r²SCAN+rVV10 gives polar orthorhombic (Pca21) Hf0.5Zr0.5O2 with Ti on 6.25% of the cation sites ((111) film at +2% biaxial strain, one quasi-random Hf15Zr15Ti2O64 cell, lowest unconstrained path found for polarization reversal in 32 formula units) a volume per cation site (at the transition state) of 33.76 Å³ and a calculated band gap (at the transition state) of 3.70 eV.

r²SCAN+rVV10 gives Hf0.5Zr0.5O2 (polar orthorhombic Pca2₁) doped with Sm on 18.8% of the cation sublattice and charge-balanced by vacancies on 4.69% of O sites (stress-free, one quasi-random Hf13Zr13Sm6O61 cell) (remark: the polar phase is strongly distorted; a more distorted form of the stress-free polar phase is lower) a volume per cation site of 35.02 Å³ and a mean polar displacement of the anions from their fluorite sites of 0.187 Å.

r²SCAN+rVV10 gives rock salt GaN with Zn on 16.7% of the cation sites and Si on 16.7% of the cation sites (stress-free, one quasi-random Ga32Zn8Si8N48 cell) a volume per cation site of 18.35 Å³.

r²SCAN+rVV10 predicts that polar orthorhombic HfO2 (space group Pca2_1) with 12.5% of the cations replaced by Lu and 12.5% by Nb (stress-free, one quasi-random Hf24Lu4Nb4O64 cell, uniform polarization reversal with oxygen crossing the cation planes, through Pbcm) has a volume per cation site (at the transition state) of 32.57 Å³ and a calculated band gap (at the transition state) of 3.41 eV.

r²SCAN+rVV10 predicts that layered hexagonal GaN with buckling suppressed by constraint (clamped to the wurtzite phase's (0001) plane at -1% biaxial strain) has a volume per cation site of 22.13 Å³, a c/a ratio of 1.643 and a mean in-plane stress (positive if tensile) of -25.9 GPa.

r²SCAN+rVV10 gives polar orthorhombic ZrO2 (space group Pca2_1) with 6.25% of the cations replaced by Lu and 6.25% by Nb (stress-free, one quasi-random Zr28Lu2Nb2O64 cell) a volume per cation site of 33.90 Å³ and a mean polar displacement of the anions from their fluorite sites of 0.288 Å.

r²SCAN+rVV10 gives ZrO2 (polar orthorhombic Pca2₁) doped with Mg on 3.12% of the cation sublattice and charge-balanced by vacancies on 1.56% of O sites ((001) film at -1% biaxial strain, one quasi-random Zr31MgO63 cell, uniform polarization reversal through the tetragonal structure) a volume per cation site (at the transition state) of 33.41 Å³ and a calculated band gap (at the transition state) of 4.33 eV.

r²SCAN+rVV10 gives Hf0.5Zr0.5O2 (polar orthorhombic Pca2₁) doped with Mg on 3.12% of the cation sublattice and charge-balanced by vacancies on 1.56% of O sites ((001) film at -3% biaxial strain, one quasi-random Zr16Hf15MgO63 cell, lowest unconstrained path found for polarization reversal in 32 formula units) a volume per cation site (at the transition state) of 32.23 Å³ and a calculated band gap (at the transition state) of 4.18 eV.

r²SCAN+rVV10 predicts that Be-doped wurtzite Zn0.67Mg0.33O with Be on 8.33% of cation sites (stress-free, one quasi-random Zn28Mg16Be4O48 cell) has a volume per cation site of 22.46 Å³, a c/a ratio of 1.590 and a mean internal parameter u of 0.3834.

r²SCAN+rVV10 gives w-AlN:B with B at 16.7% of cation sites, filling adjacent (0001) cation layers successively (stress-free, Al40B8N48 cell, uniform polarization reversal through the layered hexagonal structure) a volume per cation site (at the transition state) of 19.48 Å³, a c/a ratio (at the transition state) of 1.394 and a calculated band gap (at the transition state) of 3.09 eV.

r²SCAN+rVV10 predicts that wurtzite AlN with Ca on 12.5% of the cation sites and Si on 12.5% of the cation sites (stress-free, one quasi-random Al36Ca6Si6N48 cell, uniform polarization reversal through the layered hexagonal structure) has a volume per cation site (at the transition state) of 20.65 Å³, a c/a ratio (at the transition state) of 1.264 and a calculated band gap (at the transition state) of 2.77 eV.

r²SCAN+rVV10 gives ZrO2, polar orthorhombic phase (Pca21) ((001) film at -1% biaxial strain) a volume per cation site of 33.44 Å³, a mean polar displacement of the anions from their fluorite sites of 0.297 Å and a mean in-plane stress (positive if tensile) of -4.8 GPa.

r²SCAN+rVV10 predicts that Gd-doped wurtzite GaN with Gd on 4.17% of cation sites (stress-free, one quasi-random Ga46Gd2N48 cell) has a volume per cation site of 23.13 Å³, a c/a ratio of 1.624 and a mean internal parameter u of 0.3774.

r²SCAN+rVV10 predicts that vacancy-compensated La-doped HfO2 (monoclinic, P21/c) with 6.25% La on cation sites and 1.56% vacancies on O sites (clamped to the polar phase's (001) plane at -1% biaxial strain, in its own lowest orientation, one quasi-random Hf30La2O63 cell) has a volume per cation site of 34.15 Å³ and a mean in-plane stress (positive if tensile) of -5.0 GPa.

r²SCAN+rVV10 predicts that Hf0.5Zr0.5O2 (polar orthorhombic Pca2₁) doped with Y on 12.5% of the cation sublattice and charge-balanced by vacancies on 3.12% of O sites (stress-free, one quasi-random Hf14Zr14Y4O62 cell) has a volume per cation site of 34.20 Å³ and a mean polar displacement of the anions from their fluorite sites of 0.235 Å.

r²SCAN+rVV10 gives wurtzite Zn0.67Mg0.33O with Ce on 2.08% of the cation sites and compensating vacancies on 2.08% of the cation sites (stress-free, one quasi-random Zn30Mg16CeO48 cell) a volume per cation site of 23.49 Å³, a c/a ratio of 1.602 and a mean internal parameter u of 0.3797.

r²SCAN+rVV10 gives Mg and Ta co-doped wurtzite AlN (25% and 12.5% of cation sites, respectively) ((0001) film at +3% biaxial strain, one quasi-random Al30Mg12Ta6N48 cell) a volume per cation site of 23.15 Å³, a c/a ratio of 1.469, a mean internal parameter u of 0.4025 and a mean in-plane stress (positive if tensile) of 8.1 GPa.

r²SCAN+rVV10 predicts that monoclinic (P21/c) HfO2 with Er on 6.25% of the cation sites and compensating vacancies on 1.56% of the O sites (clamped to the polar phase's (111) plane at +2% biaxial strain, in its own lowest orientation, one quasi-random Hf30Er2O63 cell) has a volume per cation site of 33.53 Å³ and a mean in-plane stress (positive if tensile) of -3.1 GPa.

r²SCAN+rVV10 predicts that Sc-doped wurtzite AlN with Sc on 16.7% of cation sites ((0001) film at -2% biaxial strain, one quasi-random Al40Sc8N48 cell) has a volume per cation site of 21.37 Å³, a c/a ratio of 1.630, a mean internal parameter u of 0.3795 and a mean in-plane stress (positive if tensile) of -8.4 GPa.

r²SCAN+rVV10 predicts that Hf0.5Zr0.5O2 (polar orthorhombic Pca2₁) doped with Gd on 6.25% of the cation sublattice and charge-balanced by vacancies on 1.56% of O sites ((111) film at 0% biaxial strain, one quasi-random Hf15Zr15Gd2O63 cell, uniform polarization reversal with the polar and spacer layers swapping roles) (remark: 4f levels left out) has a volume per cation site (at the transition state) of 33.87 Å³ and a calculated band gap (at the transition state) of 4.07 eV.

r²SCAN+rVV10 predicts that zirconium-doped HfO2, orthorhombic, space group Pbcn (No. 60), 50% cation-site doping (stress-free, one quasi-random Hf16Zr16O64 cell) has a volume per cation site of 36.69 Å³.

r²SCAN+rVV10 predicts that tetragonal (P42/nmc) Hf0.5Zr0.5O2 with Sc on 6.25% of the cation sites and compensating vacancies on 1.56% of the O sites (stress-free, one quasi-random Hf15Zr15Sc2O63 cell) has a volume per cation site of 33.09 Å³.

r²SCAN+rVV10 gives Hf0.5Zr0.5O2 (polar orthorhombic Pca2₁) doped with La on 6.25% of the cation sublattice and charge-balanced by vacancies on 1.56% of O sites ((111) film at -3% biaxial strain, one quasi-random Hf15Zr15La2O63 cell, lowest unconstrained path found for polarization reversal in 32 formula units) a volume per cation site (at the transition state) of 33.15 Å³ and a calculated band gap (at the transition state) of 3.60 eV.

r²SCAN+rVV10 predicts that polar orthorhombic (Pca21) Hf0.5Zr0.5O2 with Sc on 6.25% of the cation sites and compensating vacancies on 1.56% of the O sites ((111) film at -1% biaxial strain, one quasi-random Hf15Zr15Sc2O63 cell) has a volume per cation site of 33.13 Å³, a mean polar displacement of the anions from their fluorite sites of 0.278 Å and a mean in-plane stress (positive if tensile) of -3.9 GPa.

r²SCAN+rVV10 gives tetragonal ZrO2:Si (P42/nmc, Si at 6.25% of cations) (clamped to the polar phase's (001) plane at +2% biaxial strain, in its own lowest orientation, one quasi-random Zr30Si2O64 cell) (remark: the tetragonal cell is distorted, and is tetragonal only on average) a volume per cation site of 34.77 Å³ and a mean in-plane stress (positive if tensile) of 6.4 GPa.

r²SCAN+rVV10 gives tetragonal Hf0.5Zr0.5O2:Ti (P42/nmc, Ti at 3.12% of cations) (stress-free, one quasi-random Zr16Hf15TiO64 cell) a volume per cation site of 33.21 Å³.

r²SCAN+rVV10 predicts that titanium-doped Hf0.5Zr0.5O2, orthorhombic, space group Pbcn (No. 60), 12.5% cation-site doping (stress-free, one quasi-random Hf14Zr14Ti4O64 cell) has a volume per cation site of 35.68 Å³.

r²SCAN+rVV10 predicts that HfO2 (polar orthorhombic Pca2₁) doped with Al on 6.25% of the cation sublattice and charge-balanced by vacancies on 1.56% of O sites ((001) film at -1% biaxial strain, one quasi-random Hf30Al2O63 cell) has a volume per cation site of 32.38 Å³, a mean polar displacement of the anions from their fluorite sites of 0.252 Å and a mean in-plane stress (positive if tensile) of -4.5 GPa.

r²SCAN+rVV10 gives polar orthorhombic ZrO2 (space group Pca2_1) with 12.5% of the cations replaced by Y and 12.5% by Ta (stress-free, one quasi-random Zr24Y4Ta4O64 cell) a volume per cation site of 34.14 Å³ and a mean polar displacement of the anions from their fluorite sites of 0.284 Å.

r²SCAN+rVV10 predicts that wurtzite AlN with La on 16.7% of the cation sites ((0001) film at +1% biaxial strain, one quasi-random Al40La8N48 cell) has a volume per cation site of 23.99 Å³, a c/a ratio of 1.573, a mean internal parameter u of 0.3853 and a mean in-plane stress (positive if tensile) of 3.4 GPa.

r²SCAN+rVV10 gives tetragonal (P42/nmc) ZrO2 with uncompensated O vacancies on 3.12% of the O sites (clamped to the polar phase's (111) plane at 0% biaxial strain, in its own lowest orientation, Zr32O62 cell) a volume per cation site of 33.52 Å³ and a mean in-plane stress (positive if tensile) of 0.4 GPa.

r²SCAN+rVV10 predicts that co-substituted antipolar Pbca-Hf0.5Zr0.5O2 with Ga at a cation fraction of 3.12% and F at an anion fraction of 1.56% (stress-free, one quasi-random Zr16Hf15GaO63F cell) has a volume per cation site of 33.17 Å³.